Simulation summary

Ba2YAuO6 [Fm-3m, no. 225] was studied in r²SCAN, where its volume equals 14.8 Å³/atom.